crystal; symmetry; functional; cell volume per atom [Å^3/atom]
Fe6AlSi; P4/mmm, no. 123; GGA-PBE; 11.4